DFT results

[HISS] tetragonal YTiIr2Al (I-4m2, #119), neutral vacant Ir site, 25-atom simulation cell: density of electronic states g(E) within roughly 0.4 eV on either side of the Fermi level = 0.527 states/eV per atom
[BEEF-vdW] orthorhombic Zr3Te2Se (Cmcm, #63): density of electronic states g(E) within roughly 0.4 eV on either side of the Fermi level = 0.484 states/eV per atom, mixing energy relative to ZrTe and ZrSe in the P63/mmc structure = 33.19 meV per atom
[TM] B19 TiPt (Pmma, #51), substitutional Zr impurity at the Ti site, 12.5% Zr substitution: density of electronic states g(E) within roughly 0.4 eV on either side of the Fermi level = 0.953 states/eV per atom
[optB88-vdW] cubic MoZn6 (Fm-3m, #225), substitutional Cu impurity at the Zn site, 1/24 substitution: density of electronic states g(E) within roughly 0.4 eV on either side of the Fermi level = 0.689 states/eV per atom
[optB88-vdW] monoclinic Ir (C2/m, #12), neutral N at an interstitial site, 27-atom simulation cell: density of electronic states g(E) within roughly 0.4 eV on either side of the Fermi level = 1.008 states/eV per atom
[SOGGA11] orthorhombic Fe6Co3Pt4Ni3 (Cmmm, #65): density of electronic states g(E) within roughly 0.4 eV on either side of the Fermi level = 1.004 states/eV per atom, spin polarisation in the vicinity of the Fermi level = -40.77 %, largest local magnetic moment (spin contribution) = 2.789 μB
[DFT (r2SCAN)] cubic MoAl12 (Im-3, #204), neutral Al self-interstitial, 52-atom simulation cell (remark: doubtful): density of electronic states g(E) within roughly 0.4 eV on either side of the Fermi level = 0.299 states/eV per atom
[DFT (r2SCAN)] tetragonal Nb5Se4 (I4/m, #87), substitutional Re impurity at the Nb site (7-fold site), 1/15 substitution: density of electronic states g(E) within roughly 0.4 eV on either side of the Fermi level = 0.548 states/eV per atom
[DFT (r2SCAN)] RhNiP (P4/nmm), Cu substituting for Ni, 1 in 8 (remark: doubtful): density of electronic states g(E) within roughly 0.4 eV on either side of the Fermi level = 0.225 states/eV per atom
[hybrid DFT (HSE06)] Ti2GaN (P63/mmc), Hg substituting for Ga, 1 in 8: density of electronic states g(E) within roughly 0.4 eV on either side of the Fermi level = 0.317 states/eV per atom
[r2SCAN+SOC] orthorhombic HfPd8Al2 (Immm, #71), neutral Hf self-interstitial, 33-atom simulation cell: density of electronic states g(E) within roughly 0.4 eV on either side of the Fermi level = 0.289 states/eV per atom
[HISS] rhombohedral Sc5N4 (R-3m, #166): density of electronic states g(E) within roughly 0.4 eV on either side of the Fermi level = 0.312 states/eV per atom
[DFT (PBEsol)] orthorhombic TiAl5 (Cmmm, #65), neutral vacant Ti site, 36-atom simulation cell: density of electronic states g(E) within roughly 0.4 eV on either side of the Fermi level = 0.513 states/eV per atom
[rVV10] rhombohedral CoPt3Se8 (R-3m, #166): density of electronic states g(E) within roughly 0.4 eV on either side of the Fermi level = 0.438 states/eV per atom, C11 = 122.0 GPa, C12 = 52.62 GPa, C13 = 21.08 GPa, C33 = 60.08 GPa, C44 = -0.37 GPa
[DFT-LDA] LaCu7O12 (Im-3), neutral Cu vacancy (6-fold site), 40-atom cell: density of electronic states g(E) within roughly 0.4 eV on either side of the Fermi level = 0.604 states/eV per atom
[vdW-DF2] Hf3Ti2Ge3 (P63/mcm), Si substituting for Ge, 1 in 12: density of electronic states g(E) within roughly 0.4 eV on either side of the Fermi level = 0.655 states/eV per atom
[rev-vdW-DF2] rhombohedral Ta6Mo (R-3m, #166), substitutional W impurity at the Ta site (next to 3 Mo and 11 Ta), 1/24 substitution: density of electronic states g(E) within roughly 0.4 eV on either side of the Fermi level = 1.143 states/eV per atom
[DFT (r2SCAN)] 6H-BaFeO3, substitutional Pb impurity at the Fe site (site 2 of 2), 1/6 substitution: density of electronic states g(E) within roughly 0.4 eV on either side of the Fermi level = 0.151 states/eV per atom, spin polarisation in the vicinity of the Fermi level = -75.62 %, total spin moment ms of the cell = 18 μB, largest local magnetic moment (spin contribution) = 3.779 μB
[AM05] φ-AgIn2 (remark: doubtful: the k-mesh, or the interpolation on it, may be too coarse): density of electronic states g(E) within roughly 0.4 eV on either side of the Fermi level = 0.359 states/eV per atom
[DFT (PBEsol)] tetragonal BaCaMn2O5 (P4/mmm, #123), neutral vacant Mn site, 36-atom simulation cell (remark: not the ground state): density of electronic states g(E) within roughly 0.4 eV on either side of the Fermi level = 0.224 states/eV per atom, spin polarisation in the vicinity of the Fermi level = 60.81 %, total spin moment ms of the cell = 25 μB, largest local magnetic moment (spin contribution) = 3.259 μB
[DFT-LDA] orthorhombic Sn2S2TeSe (Pmc21, #26): density of electronic states g(E) within roughly 0.4 eV on either side of the Fermi level = 0.204 states/eV per atom, mixing energy relative to SnSSe and SnSTe in the Pmc21 structure = 13.05 meV per atom
[hybrid DFT (HSE06)] monoclinic AgSbSeS2 (Cm, #8): density of electronic states g(E) within roughly 0.4 eV on either side of the Fermi level = 0.344 states/eV per atom
[r2SCAN+rVV10] monoclinic Ca2Ir2InSn3 (Cm, #8): density of electronic states g(E) within roughly 0.4 eV on either side of the Fermi level = 0.376 states/eV per atom
[r2SCAN+SOC] MoPd6Zn (P4/mmm): density of electronic states g(E) within roughly 0.4 eV on either side of the Fermi level = 0.571 states/eV per atom